First-principles data

## TiN (titanium nitride) (Fm-3m), periodically ordered alloy containing 1 Ta_Ti per 8 Ti lattice sites, neutral Ti7TaN8 cell of symmetry Fm-3m, in tension along [100], other stresses relaxed
RPBE results
true tensile stress (at 1% tensile strain): 4.70 GPa
true tensile stress (at 2.5% tensile strain): 11.0 GPa
true tensile stress (at 5% tensile strain): 19.1 GPa
true tensile stress (at 7.5% tensile strain): 24.7 GPa
true tensile stress (at 10% tensile strain): 27.5 GPa
true tensile stress (at 12.5% tensile strain): 28.2 GPa